TlMoF4 in #15 / r²SCAN+U / K0: 30 GPa
CdI2-type iridium ditelluride / r²SCAN+D4 / K0: 61 GPa; vs experiment: bulk modulus 132 GPa